Within r2SCAN+rVV10, C2/c Nb2O5(001) on P-4m2 InGaP2(100) [zincblende (110)] is found to have an interface separation energy of 0.56 J/m^2, a shortest interfacial contact distance of 1.62 Å and an interface dipole Δ of 0.12 eV. a Ta3Au/AlN (10-10) Schottky contact was studied in r2SCAN with HSE06 band edges (remark: this method failed its lab check), where its Schottky barrier Φn equals 2.75 eV and its Schottky barrier Φp equals 2.85 eV. crystalline NiRu on amorphous ZrO2 with 4.5 O/nm² between them was studied in r2SCAN with HSE06 band edges (remark: a learned potential made the glass; doubtful), where its Schottky barrier Φp equals 2.816 eV. Within r2SCAN+rVV10 with HSE06 band edges, tetragonal AlGaAs2 (112) [zincblende (110)]/tetragonal AgInS2 (110), coincidence cell 2 (remark: not checked against measurements) is found to have a valence band offset (AlGaAs2 relative to AgInS2) of 0.69 eV and a conduction band offset (AlGaAs2 relative to AgInS2) of 0.99 eV. an Au (111)/GeO2 (0001) (quartz type) stack was studied in r2SCAN+rVV10, where its interface spacing equals 2.98 Å. the Si0.8Sr0.2O1.8–SiGe interface was studied in dielectric-dependent PBE0 (remark: a learned potential made the glass; this method failed its lab check), where its calculated insulator bandgap Eg equals 8.194 eV. Within r2SCAN+rVV10, a L21 Co2FeAl (111)/fluorite CaF2 (111) junction (remark: this method failed a lab check: work of separation) is found to have an interface separation energy of 1.21 J/m^2. Within r2SCAN+rVV10, a Pt (001)/Al-terminated γ-LiAlO2-structured LiAlO2 (101) stack (remark: this method failed a lab check: a work of adhesion's change between two substrates) is found to have a work of interfacial separation per unit area of 1.46 J/m^2, an adhesion energy Wad (capped at twice the metal's surface energy) of 1.46 J/m^2 and a θc of 115 deg.